* LaAg₃SnO₅ (C2/m): r2SCAN+rVV10 energy of formation -1.55 eV per atom